Simulation summary

With r2SCAN, we obtain for a Mn_Si substitutional defect at the Σ5 (210)[001] symmetric tilt GB in NiSi2 (fluorite) (solute on the Si site 1.3 Å away from the interface plane, boundary area of 1.30 nm² per solute atom) (remark: not checked against measurements) an E_seg relative to a substitutional site in bulk NiSi2 (negative if bound) of 0.13 eV.